Computed values

Q: What does r²SCAN+rVV10 give for Be4P2Te (P3m1, trigonal)?
A: The net spin moment is 0.00 μB per atom.

Task: estimate the r²SCAN result for ordered Mn3Ge0.5Si0.5 (P4/mmm, tetragonal).
Answer: net spin moment 0.28 μB per atom

Task: estimate the r²SCAN result for SrBi2NiSe5 (P3, trigonal).
Answer: net spin moment 0.00 μB per atom

Q: What does r²SCAN give for In2W2O5 (Immm, orthorhombic)?
A: The net spin moment is 0.00 μB per atom.